Computed values

| compound | system | theory | remark | net growth per cycle (GPC) of Co at 100 °C [atoms/nm²] | net growth per cycle (GPC) of Si at 100 °C [atoms/nm²] |
|---|---|---|---|---|---|
| thermal ALD of CoSi on Co/Si-terminated CoSi(100) using the pulse sequence Co(acac)2/SiH4/H2 | doses: 10 Pa for 2 s then 100 Pa for 10 s then 100 Pa for 10 s, with 5 s purges, acac: acetylacetonate | a mean-field microkinetic model on r2SCAN+rVV10//rev-vdW-DF2 (worse than guessing on published processes) | this model missed its lab check; growth from the precursor alone may be false; the model has no sink for the precursor's carbon, so any that stays limits growth; the precursor may be bound too weakly, as this method favours another spin; the slab's lower magnetic state isn't used; no growth of CoSi, with solid SiO2 favoured; that may be false, as this functional puts deposition too far uphill | 0.00 | 0.00 |